Calculated properties

| Formula | Space group | Case | Method | Remark | Result |
|---|---|---|---|---|---|
| Ag2GeTe3 | Cmc21 | (110) surface, 13.2 Å film | DFT-PBEsol | - | ionization potential 4.89 eV |
| Mg2CdZnO4 | P4/mmm | neutral O vacancy (next to 1 Cd, 3 Mg and 2 Zn), 32-atom cell | DFT (r2SCAN) | - | mean radial shift ⟨Δr⟩ of the defect's first neighbours (negative if inward) -0.062 angstrom; largest displacement magnitude among host-lattice atoms 0.694 angstrom |
| Co4Cu | R-3m | (10-11) surface, 4.2 Å film | PBEsol+DMFT | - | maximum long-time d-shell magnetic moment in the paramagnetic phase 1.366 Bohr magnetons; maximum short-time (τ = 0) d-shell moment 1.772 Bohr magnetons; effective mass enhancement 3.358 |
| Hf2S2TeSe | Imm2 | - | DFT-PBEsol | - | E_form -1.30 eV/atom |
| Al2Ni | I4/mmm | Si-on-Al substitution (SiAl) (10-fold site), 1 in 20 | r2SCAN+SOC | - | electronic DOS in a window of about ±0.4 eV centered on the Fermi energy 0.361 states/eV per atom |
| CuNa2CsO2 | Fmmm | - | DFT (r2SCAN) | - | volume per atom 17.6 A^3/atom |
| Mn2YSi | R3m | - | DFT (r2SCAN) | doubtful: it includes the strain energy of another functional's geometry | E_form -0.18 eV/atom |
| AlPtY | Pnma | - | DFT (r2SCAN) | - | unit-cell parameter a 6.929 angstrom; b lattice parameter 4.409 angstrom; c lattice constant 7.699 angstrom; crystal density 8.782 g/cm³; average nearest-neighbor distance 2.686 angstrom; smallest interatomic separation 2.594 angstrom |
| Pt3YAs | I4mm | (100) facet, 6.0 Å film | r2SCAN+SOC | - | electronic DOS in a window of about ±0.2 eV centered on the Fermi energy 0.458 states/eV per atom |
| CoScGe | P-62m | (10-10) facet, 22.0 Å film | DFT (r2SCAN) | - | surface formation energy 2.15 J m-2 |
| PtMo5Nb6 | C2/m | neutral Mo antisite on the Nb site (MoNb) (next to 7 Mo, 6 Nb and 1 Pt), 24-atom cell | r2SCAN+SOC | - | electronic DOS in a window of about ±0.4 eV centered on the Fermi energy 0.568 states/eV per atom |
| Ag2RhMg3 | - | (101)-oriented film, about 9 Å thick (on the ordered crystal's own axes), with Au for the outermost Ag | DFT-PBEsol | - | average nearest-neighbor distance 2.693 angstrom; thickness excluding van der Waals radii 8.156 angstrom; nearest-neighbor distance between a substituted site and the rest of the film 2.674 angstrom |
| cadmium metastannate (CdSnO3) | R3c | (11-20) facet, 5.5 Å film | PBEsol+D3 | doubtful: it includes the strain energy of another functional's geometry | surface formation energy 1.43 J m-2 |
| In3NiRh2Mg3 | P-62m | neutral In antisite on the Mg site (InMg), 27-atom cell, from the pure elements | DFT (r2SCAN) | - | formation energy 0.24 eV |
| NiAs-type CuSn | P63/mmc | Ni-on-Sn substitution (NiSn), 1 in 16 | mBEEF | - | electronic DOS in a window of about ±0.4 eV centered on the Fermi energy 0.371 states/eV per atom |
| Co4FeGe | - | (100)-oriented film, about 15 Å thick (on the ordered crystal's own axes) | HISS | - | net magnetization 1.75 μB/atom |
| ScSCl | Pmmn | Ga-on-Sc substitution (GaSc), 1 in 8 | vdW-DF-cx | doubtful: it includes the strain energy of another functional's geometry | substitution energy 4.34 eV |
| AlCu3Ti4 | P4mm | Mo-on-Ti substitution (MoTi) (site 2 of 4), 1 in 16 | DFT (r2SCAN) | - | substitution energy 0.96 eV |
| D019 Co3Mo | P63/mmc | In-on-Mo substitution (InMo), 1 in 6 | PBEsol+DMFT | - | maximum long-time d-shell magnetic moment in the paramagnetic phase 0.283 Bohr magnetons; maximum short-time (τ = 0) d-shell moment 1.779 Bohr magnetons |
| SnCdSCl2 | Cmcm | - | hybrid DFT (HSE06) | - | calculated smallest direct gap 3.346 eV; orientationally averaged effective hole mass (harmonic average) 1.548 m_e |
| Sn3NbS8 | P2/m | 2D sheet, 2 layers | HSE06+D3(BJ) | - | vacuum work function 5.80 eV |
| RuZrSi | Cc | neutral Si vacancy (VSi) (next to 3 Ru and 6 Zr), 36-atom cell, from the pure elements | hybrid DFT (HSE06) | doubtful: it includes the strain energy of another functional's geometry | formation energy 4.28 eV |
| Ga3InAs2Sb2 | Fmm2 | - | DFT-PBEsol | - | highest zone-center phonon frequency of the computed cell 239.0 cm^-1; E_mix (ref. Ga2AsSb and In2AsSb, both P-4m2) 8.118 meV/atom |
| Pd2Nb | I4/mmm | (100) facet, 8.4 Å film | DFT (r2SCAN) | - | average nearest-neighbor distance 2.633 angstrom; film thickness (nucleus to nucleus) 6.639 angstrom; smallest interatomic separation 2.553 angstrom |
| Ba4As | R-3m | Rb substituting for Ba (12-fold site), 1 in 28 | hybrid DFT (HSE06) | - | substitution energy 0.03 eV |
| KSO4 | P-1 | - | DFT (r2SCAN) | - | bulk modulus B_0 23 GPa |
| AlAu2Ti | Fm-3m | (110) facet, 4.5 Å film | DFT (r2SCAN) | - | electronic DOS in a window of about ±0.2 eV centered on the Fermi energy 0.919 states/eV per atom |
| Ga5PAs3Sb | Imm2 | - | DFT (r2SCAN) | - | volume per atom 23.4 A^3/atom |
| HfCu2Se3 | P21/m | 2D sheet, 1 layer | r2SCAN+D3(BJ) | - | orientationally averaged effective hole mass (harmonic average) 0.554 m_e |
| Sc2InHf2N5 | C2/m | neutral O interstitial, 30-atom cell, from the pure elements | DFT (r2SCAN) | - | formation energy -1.10 eV |
| Mg6GeO8 | Fm-3m | - | MACE-MPA-0 (machine-learned potential) | - | bulk modulus B_0 132 GPa |
| NiAs-type titanium monoselenide | - | Li-on-Ti substitution (LiTi), 1 in 18 | DFT-PBEsol | - | substitution energy 0.25 eV |